HSE06+D3 run on In3AlS6 (Cm), at 4 GPa (remark: without LO-TO splitting) finished: top optical phonon = 561 cm-1
Stillinger-Weber (force field) run on CdHg₅S₄Te₂ (P3m1), +2% strain applied along the [112̄0] axis (remark: without LO-TO splitting) finished: top optical phonon = 355 cm-1
MACE-MPA-0 (machine-learned potential) run on AgCa₂GaTe₄ (I4̄2m) (remark: without LO-TO splitting) finished: top optical phonon = 179 cm-1
DFT (LDA) run on Bi4Te4SeS (P2/m) (remark: without LO-TO splitting) finished: top optical phonon = 181 cm-1
DFT-r2SCAN run on germanium(IV) oxide (P2₁/c) (remark: without LO-TO splitting) finished: top optical phonon = 958 cm-1; vs experiment: GeO2 (rutile, P42/mnm): highest zone-centre phonon 870 cm⁻¹ (single crystal, B2g, Raman)
DFT-r2SCAN run on NaSr₂CsCl₆ (R3) (remark: without LO-TO splitting) finished: top optical phonon = 244 cm-1
DFT-PBEsol run on Sr₂LuWO₆ (C2/m), shear strain of +2.25% between the [100] and [010] directions (remark: without LO-TO splitting) finished: top optical phonon = 799 cm-1
GFN1-xTB (tight binding) run on Pb₃SnSeTe₃ (P4/mmm) (remark: without LO-TO splitting) finished: top optical phonon = 175 cm-1
MACE-MPA-0+D3(BJ) (machine-learned potential) run on BaZnSbH (P3m1) (remark: without LO-TO splitting) finished: top optical phonon = 1112 cm-1
DFT-r2SCAN run on Zr2GaP (R-3m) (remark: without LO-TO splitting) finished: top optical phonon = 361 cm-1
DFT-PBEsol run on ullmannite-type IrBiTe (remark: without LO-TO splitting) finished: top optical phonon = 188 cm-1
rVV10 run on In₃GaSe₂S₂ (Cm) (remark: without LO-TO splitting) finished: top optical phonon = 269 cm-1
DFT-r2SCAN run on ordered In₀.₆₂₅Al₀.₃₇₅As (Cm) (remark: without LO-TO splitting) finished: top optical phonon = 355 cm-1
MACE-MPA-0 (machine-learned potential) run on ZrCr₂SiC₄ (P3m1), fixed TiCr₂SiC₄ cell (remark: without LO-TO splitting) finished: top optical phonon = 641 cm-1
DFT-r2SCAN run on Ga2AlAsSb2 (I-4m2) (remark: without LO-TO splitting) finished: top optical phonon = 264 cm-1
DFT-PBEsol run on Sc₃In₃GaN₇ (R3m), (0001) plane strained biaxially by +1% (remark: without LO-TO splitting) finished: top optical phonon = 621 cm-1
DFT-r2SCAN run on TlO₃Cl (R3m) (remark: without LO-TO splitting) finished: top optical phonon = 903 cm-1
MACE-MPA-0 (machine-learned potential) run on BaIrNiAg (R3m) (remark: without LO-TO splitting) finished: top optical phonon = 206 cm-1
PET-MAD-S 1.6 (machine-learned potential) run on Y2InSe (R-3m) (remark: without LO-TO splitting) finished: top optical phonon = 201 cm-1
PET-OMAD-S (machine-learned potential) run on SbAl₃As₄ (P3m1) (remark: without LO-TO splitting) finished: top optical phonon = 363 cm-1
DFT-r2SCAN run on ZrNi₃B (Pm3̄m) (remark: doubtful; without LO-TO splitting) finished: top optical phonon = 624 cm-1
DFT-PBEsol run on SnHfO₃ (P2₁/m) (remark: without LO-TO splitting) finished: top optical phonon = 672 cm-1
DFT-PBEsol run on MgZrRuCu (P4mm) (remark: without LO-TO splitting) finished: top optical phonon = 316 cm-1
PET-MAD-S 1.6 (machine-learned potential) run on Cs₃TlF₄ (R3m), (0001) plane strained biaxially by +1% (remark: without LO-TO splitting) finished: top optical phonon = 222 cm-1